First-principles data

HSE06 + SOC run on BaPt in P63/mmc, holes finished: Seebeck coefficient at 900 K (doping 1e+18 per cm³) = -21 μV/K, Seebeck coefficient at 900 K (doping 1e+19 per cm³) = -21 μV/K, Seebeck coefficient at 900 K (doping 1e+20 per cm³) = -16 μV/K, Seebeck coefficient at 900 K (doping 1e+21 per cm³) = 37 μV/K
r²SCAN run on CaMnOS in Cmc21 finished: rms displacement along one axis at 298 K (Ca) = 0.095 Å, rms displacement along one axis at 298 K (Mn) = 0.103 Å, rms displacement along one axis at 298 K (O) = 0.097 Å, rms displacement along one axis at 298 K (S) = 0.096 Å